Computed values

hydrogenated amorphous silicon nitride (SiN:H) with 20% H (modelled as Si44N62H26), reaction Si-N + HF → Si-F + H-N of one molecule with one Si-N bond, at one 1.76 Å bond picked as typical, with the attacked Si bonded to 4 N, and the leaving N to 3 Si at angles of 120° and 122° to the bond by rev-vdW-DF2 on r2SCAN+rVV10 geometries (remark: not checked against measurements; the glass is a bond-switching model) => energy of the molecule beside the bond before it reacts (relative to the free gas and the empty glass) -0.31 eV
amorphous Hf2Si2O5N2, reaction Si-N + H2O → Si-OH + H-N of one molecule with one Si-N bond, at one 1.69 Å bond picked as typical, with the attacked Si bonded to 2 O and 2 N, and the leaving N to 3 Si at angles of 120° and 151° to the bond by r2SCAN+rVV10 (remark: not checked against measurements; a learned potential made the glass; other bonds change too; the search is unsure in glasses with a metal) => energy of the molecule beside the bond before it reacts (relative to the free gas and the empty glass) -1.52 eV